compound	case	method	remark	result
amorphous In-Ga-Zn oxide (In:Ga:Zn = 2:3:1)	Ga atom (bonded to 5 O at 1.81 to 2.00 Å), defect-free, quenched sample 3	LAK on r²SCAN geometries	such values missed their lab check; a learned potential made the glass	quadrupole coupling C_Q of ⁷¹Ga -12.3 MHz
entrance-channel complex of the gas-phase RhF6 + CH3SH → Rh(CH3S)F5 + HF protolysis	spin multiplicity 4	ωB97X-D3(BJ)	-	H-F distance (bond that the reaction forms) 1.56 Å; H-F Mayer bond order (bond that the reaction forms) 0.12
GaSb (F-43m) with Si on 1.56% of the Sb sites (2.7×10²⁰ cm⁻³)	periodic array of neutral dopants, at the undoped r2SCAN+rVV10 lattice, no spin-orbit coupling	r²SCAN	not checked against measurements	shift of the valence band edge on doping (aligned at the host's cores) 0.024 eV; spectral weight kept by the valence band edge 99 %; share of the valence band edge on Si 0.8 %; shift of the conduction band edge on doping (aligned at the host's cores) 0.022 eV; spectral weight kept by the conduction band edge 99 %; share of the conduction band edge on Si 0.5 %
hydroxylated m-HfO2(-111) with terminal and bridging OH coverages of 2.3 and 2.3 nm⁻²	C atom (in C4H11O3Si; bonded to 2 H, O and C; one of 2 alike) of the adsorbed product of the step O-Si(OEt)3* + H2O → O-Si(OH)(OEt)2* + EtOH (earlier: Si(OEt)4 binds at O-H and loses OEt as EtOH), at a coverage of 0.76/nm²	r²SCAN+rVV10	the product may have lower forms	bond length C-H 1.09 Å; bond length C-O 1.45 Å; bond length C-C 1.51 Å; height above the adsorbate-free surface's top heavy atom 1.4 Å